When MgIn6Sn5 (Cmmm) is calculated with r2SCAN, the resistivity times mean free path along worst axis is 10.1 ×10⁻¹⁶ Ω m².

When Fe2Ir (Cmcm) is calculated with r2SCAN, the shear modulus is 104 GPa, the Young's modulus is 269 GPa, the Poisson ratio is 0.30, the density is 12.9 g/cm³, the hydrostatic bulk modulus is 221 GPa and the universal anisotropy index is 0.73.

We ran r2SCAN on Zr6Ga2Al (P-62m) and found that its mean Bader charge (Zr) is 0.88 e, its mean Bader charge (Ga) is -1.78 e and its mean Bader charge (Al) is -1.74 e.

When Zr5Sn3Ge (P63/mcm) is calculated with r2SCAN, the volume is 21 Å³ per atom.

We ran r2SCAN on Na3ZnF6 (P21/c) and found that its field gradient Vzz (Zn) is 11.1 ×10²¹ V/m², its field gradient's asymmetry (Zn) is 0.60, its quadrupole coupling size (Zn) is 32.8 MHz and its highest NQR line (Zn) is 9.26 MHz.

When Fe2Al4Si5O18 (Cccm) is calculated with r²SCAN+U, the gap slope with pressure is -2.3 meV/GPa, the computed gap slope with log volume is 0.32 eV, the computed least direct gap slope with log volume is 0.30 eV, the log moment slope with log volume is -0.02 and the hydrostatic bulk modulus is 135 GPa.

We ran r2SCAN on Na2Cu(SO4)2·6H2O (P21/c) and found that its distance to the next valence band of its spin is 0.00 eV and its distance to the valence top of the other spin is 0.65 eV.

When Rh2IrPt (P4/mmm) is calculated with r2SCAN, the interband ε2 (0.5 eV) is 264, the interband ε2 (0.75 eV) is 133, the interband ε2 (1 eV) is 72, the interband ε2 (1.25 eV) is 49, the interband ε2 (1.5 eV) is 42 and the interband ε2 (2 eV) is 30.

We ran r2SCAN on TiNb2Ir5 (Pbam) and found that its reflectance (450 nm) is 59 %, its reflectance (550 nm) is 57 %, its reflectance (633 nm) is 57 % and its reflectance (650 nm) is 57 %.

When WCo2Ni6 (C2/m) is calculated with r2SCAN, the formation energy is 0.1 eV per atom.

When Cs2MgNp2S6 (C2/m) is calculated with r²SCAN+rVV10, the electrons per atom (filled shells, Cs 5p) is 6.0, the band centre from the valence band top (filled shells, Cs 5p) is -8.25 eV, the electrons per atom (filled shells, Np 6d) is 2.3, the electrons per atom (filled shells, Np 5f) is 3.9, the band centre from the valence band top (filled shells, Np 5f) is -0.66 eV and the electrons per atom (filled shells, S 3p) is 4.8.

When Y2InSn (Amm2) is calculated with r2SCAN, the absorption of a small sphere in water (400 to 700 nm) is 15 μm²/μm³ and the absorption of a small sphere in water (700 to 1350 nm) is 7.9 μm²/μm³.